Calculated properties

Calculations on missing O atom with Se added, near the boundary of amorphous SiO2 on amorphous InGaZnO4 (1.3 Å into the amorphous InGaZnO4 from interface 1) with DFT-r2SCAN (remark: one site in one model; a lower structure may be missing; includes a wider rearrangement of the stack; an unsure charge correction; not checked against measurements) yield a passivation reaction energy (negative if exothermic) exchanging atoms with trigonal Se (Fermi level at mid-gap of amorphous InGaZnO4) of 0.25 eV and a ΔE for passivation by H2Se with H2 released, negative if exothermic, EF at mid-gap of a-InGaZnO4 of 0.08 eV.